Calculated properties

WMoPd4 (P4/mmm)
functional: HSE06 hybrid DFT
remark: doubtful: it includes the strain energy of another functional's geometry
E$_{f}$: -0.08 eV/atom

orthorhombic IrRh$_{2}$CoO$_{8}$ (#65), V$_\text{O}^{0}$ (next to 1 Co and 2 Rh), 24-atom supercell, referenced to the pure elements
functional: DFT-LDA
remark: doubtful: it includes the strain energy of another functional's geometry
defect formation energy: 3.22 eV

monoclinic Pt$_{3}$CuAl$_{8}$ (#12)
functional: DFT (PBEsol)
a-axis lattice constant: 7.183 angstrom
cell parameter along the b axis: 4.138 angstrom
cell length c: 13.76 angstrom

orthorhombic TiV$_{5}$Sn$_{2}$O$_{2}$ (#38)
functional: r2SCAN meta-GGA
theoretical density: 6.821 g/cm^3
mean NN distance: 2.162 angstrom
a-axis lattice constant: 7.940 angstrom
cell parameter along the b axis: 3.320 angstrom
cell length c: 10.56 angstrom
avg. distance from Ti to its 2 NNs: 2.026 angstrom

trigonal Sc$_{3}$InAl$_{2}$N$_{6}$ (#164), Al$_\text{Sc}^{0}$ (site 2 of 2), 48-atom supercell, referenced to the pure elements
functional: vdW-DF-cx
remark: doubtful: it includes the strain energy of another functional's geometry
defect formation energy: 2.14 eV

tetragonal zirconium monosulfide (ZrS) (#129), Lu$_\text{Zr}$, site fraction 1/16
functional: HSE06 hybrid DFT
electronic density of states near the Fermi level (within about 0.4 eV): 0.479 states/eV per atom

monoclinic Ag$_{3}$PtAlGa (#6)
functional: r2SCAN meta-GGA
theoretical density: 10.52 g/cm^3
mean NN distance: 2.629 angstrom
a-axis lattice constant: 6.924 angstrom
cell parameter along the b axis: 2.977 angstrom
cell length c: 9.430 angstrom
lattice parameter β (conventional cell): 90.13 °

(100)-oriented tetragonal LaNiBN surface (#129), thickness t = 5.6 Å
functional: DFT (PBEsol)
surface energy σ: 1.78 J/m2

orthorhombic YbCuSb (#36), As$_\text{Sb}$, site fraction 1/8
functional: HSE06 hybrid DFT
remark: doubtful: it includes the strain energy of another functional's geometry
substitutional energy: -0.63 eV

BaPdIn (C2/m), (110) surface, 8.8 Å film
functional: r2SCAN+rVV10
surface energy σ: 1.00 J/m2

hexagonal Pd$_{2}$Ag$_{7}$ (#189), Pd$_\text{Ag}^{0}$ (13-fold site), 27-atom simulation cell
functional: AM05
electronic density of states near the Fermi level (within about 0.4 eV): 0.319 states/eV per atom

hexagonal Ba$_{2}$Au$_{2}$SnAs (#187)
functional: TM
remark: doubtful: it includes the strain energy of another functional's geometry
E$_{f}$: -0.77 eV/atom